{"formula": "CoNiInSb", "sg": "P21", "xc": "r²SCAN+rVV10", "density of states within about 0.2 eV of the Fermi level [states/eV per atom]": 0.548}
{"formula": "MoAl4", "sg": "I4/m", "xc": "optB88-vdW", "density of states within about 0.2 eV of the Fermi level [states/eV per atom]": 0.513}
{"formula": "ZrAuGa", "sg": "P-6m2", "case": "(11-20) surface, 6.5 Å film", "xc": "r²SCAN+SOC", "density of states within about 0.2 eV of the Fermi level [states/eV per atom]": 0.734}
{"formula": "Ta5Mo3", "sg": "P4/mmm", "xc": "PBEsol", "density of states within about 0.2 eV of the Fermi level [states/eV per atom]": 0.872, "shear modulus (Hill average) [GPa]": 65.58, "Young's modulus (Hill average) [GPa]": 180.0, "elastic constant C11 [GPa]": 376.4, "elastic constant C12 [GPa]": 166.1, "elastic constant C13 [GPa]": 166.7}
{"formula": "BaSr2In3", "case": "slab cut parallel to the (101) plane, about 8 Å thick ({310} on the underlying cubic axes), with Al for the outermost In", "xc": "HSE06", "density of states within about 0.2 eV of the Fermi level [states/eV per atom]": 0.481}
{"formula": "TiTa2Ru4Al", "sg": "R-3m", "case": "(11-20) surface, 4.3 Å film", "xc": "r²SCAN+SOC", "density of states within about 0.2 eV of the Fermi level [states/eV per atom]": 0.603}
{"formula": "SrMgNiGa", "sg": "R3m", "case": "(11-20) surface, 4.2 Å film", "xc": "r²SCAN", "remark": "doubtful", "density of states within about 0.2 eV of the Fermi level [states/eV per atom]": 0.835}
{"formula": "Zr4CuC2N", "sg": "R-3m", "case": "(11-20) surface, 4.9 Å film", "xc": "SOGGA", "density of states within about 0.2 eV of the Fermi level [states/eV per atom]": 0.541}
{"formula": "MgNbZn2", "sg": "P4/mmm", "case": "(110) surface, 6.2 Å film", "xc": "LDA", "remark": "doubtful", "density of states within about 0.2 eV of the Fermi level [states/eV per atom]": 0.712}
{"formula": "NiCu", "sg": "C2/m", "case": "(001) surface, 17.0 Å film", "xc": "vdW-DF-cx", "density of states within about 0.2 eV of the Fermi level [states/eV per atom]": 1.229, "largest spin moment on one atom [μB]": 0.347}
{"formula": "PdAu4Al", "sg": "Amm2", "xc": "HSE06", "density of states within about 0.2 eV of the Fermi level [states/eV per atom]": 0.280}
{"formula": "Mg3IrAu2", "sg": "P4/mmm", "case": "(110) surface, 4.4 Å film", "xc": "MS0", "density of states within about 0.2 eV of the Fermi level [states/eV per atom]": 0.655}
{"formula": "HfNb2CN2", "sg": "I4mm", "case": "(110) surface, 4.4 Å film", "xc": "HISS", "density of states within about 0.2 eV of the Fermi level [states/eV per atom]": 0.294}
{"formula": "MgSc4Ag5", "sg": "P4/mmm", "case": "(101) surface, 9.8 Å film", "xc": "vdW-DF3-opt2", "density of states within about 0.2 eV of the Fermi level [states/eV per atom]": 0.998}
{"formula": "Ti4SiC2As", "sg": "P-6m2", "case": "(11-20) surface, 4.6 Å film", "xc": "PBEsol", "density of states within about 0.2 eV of the Fermi level [states/eV per atom]": 0.574}
{"formula": "Mg6Ir2Ag", "sg": "P-3m1", "case": "(11-20) surface, 4.5 Å film", "xc": "HISS", "density of states within about 0.2 eV of the Fermi level [states/eV per atom]": 0.284}
{"formula": "Nb4Ru5Ni", "sg": "C2/m", "case": "(100) surface, 13.4 Å film", "xc": "PBEsol", "density of states within about 0.2 eV of the Fermi level [states/eV per atom]": 0.771}
{"formula": "La6CN2", "sg": "P-1", "case": "(001) surface, 8.3 Å film", "xc": "HSE06", "remark": "doubtful", "density of states within about 0.2 eV of the Fermi level [states/eV per atom]": 0.859}
{"formula": "Rh5Ni", "sg": "P4/mmm", "case": "(110) surface, 3.8 Å film", "xc": "PBEsol", "density of states within about 0.2 eV of the Fermi level [states/eV per atom]": 2.241}
{"formula": "Au3In2Sn", "case": "(010) film, about 8 Å thick (on the ordered crystal's own axes), with Ag for the outermost In", "xc": "PBEsol", "remark": "doubtful", "density of states within about 0.2 eV of the Fermi level [states/eV per atom]": 0.318}
{"formula": "Au2In", "sg": "I4/mcm", "case": "(101) surface, 13.6 Å film", "xc": "r²SCAN+D3(BJ)-ATM", "remark": "doubtful", "density of states within about 0.2 eV of the Fermi level [states/eV per atom]": 0.305}
{"formula": "RhNbSe2Te2", "sg": "Pm", "xc": "r²SCAN+rVV10", "density of states within about 0.2 eV of the Fermi level [states/eV per atom]": 0.144}
{"formula": "RhSb", "case": "slab cut parallel to the (001) plane, about 10 Å thick, with Bi for the outermost Sb", "xc": "PBEsol", "density of states within about 0.2 eV of the Fermi level [states/eV per atom]": 0.409}
{"formula": "Cr2ZrS4", "sg": "C2/m", "case": "(001) surface, 10.8 Å film", "xc": "HSE06", "density of states within about 0.2 eV of the Fermi level [states/eV per atom]": 0.286, "spin polarisation near the Fermi level [%]": 44.40, "largest spin moment on one atom [μB]": 3.297}
{"formula": "MgPdAu6", "sg": "I4/mmm", "case": "(100) surface, 8.0 Å film", "xc": "HSE06", "density of states within about 0.2 eV of the Fermi level [states/eV per atom]": 0.262}
{"formula": "TiNbAlN", "sg": "P-6m2", "xc": "PBEsol", "density of states within about 0.2 eV of the Fermi level [states/eV per atom]": 0.459, "shear modulus (Hill average) [GPa]": 118.5, "Young's modulus (Hill average) [GPa]": 291.9, "elastic constant C11 [GPa]": 319.7, "elastic constant C12 [GPa]": 106.6, "elastic constant C13 [GPa]": 113.5}
{"formula": "MoRh2Cu", "sg": "I4/mmm", "xc": "r²SCAN", "density of states within about 0.2 eV of the Fermi level [states/eV per atom]": 0.520, "mean Fermi velocity [10⁵ m/s]": 5.078}
{"formula": "MgZnO2", "case": "slab cut parallel to the (001) plane, about 12 Å thick ({110} on the underlying cubic axes), with Cu for the outermost Zn", "xc": "LDA", "remark": "doubtful: the run may have ended in a false, metastable or unconverged electronic or spin state", "density of states within about 0.2 eV of the Fermi level [states/eV per atom]": 0.491, "largest spin moment on one atom [μB]": 0.000}
{"formula": "Zr2IrP", "sg": "P21/m", "case": "(010) surface, 7.6 Å film", "xc": "LDA", "density of states within about 0.2 eV of the Fermi level [states/eV per atom]": 0.726}
{"formula": "La3Bi7", "sg": "Cmmm", "xc": "r²SCAN+SOC", "density of states within about 0.2 eV of the Fermi level [states/eV per atom]": 0.587}
{"formula": "PtCuAl", "sg": "P-3m1", "case": "(11-20) surface, 6.4 Å film", "xc": "r²SCAN", "remark": "doubtful", "density of states within about 0.2 eV of the Fermi level [states/eV per atom]": 0.411}
{"formula": "BaLa2Co", "sg": "P-3m1", "xc": "r²SCAN", "density of states within about 0.2 eV of the Fermi level [states/eV per atom]": 1.009, "mean Fermi velocity [10⁵ m/s]": 2.644}